PBEsol run on TaNbC2 (space group Imm2) finished: density of states N(E) averaged over approximately EF ± 0.2 eV = 0.839 states/eV per atom, mean magnitude of the group velocity on the Fermi surface = 3.140 10⁵ m/s
PBEsol run on FeLa2MnO6 (space group #123) finished: density of states N(E) averaged over approximately EF ± 0.2 eV = 0.311 states/eV per atom, spin polarisation near the Fermi level = -40.93 %, maximum site-projected spin moment = 3.196 μB
rev-vdW-DF2 run on SSeZr (space group #187), on the lattice of MoSSe finished: density of states N(E) averaged over approximately EF ± 0.2 eV = 0.594 states/eV per atom
PBE run on Ag2PdSn (space group #59) finished: density of states N(E) averaged over approximately EF ± 0.2 eV = 0.355 states/eV per atom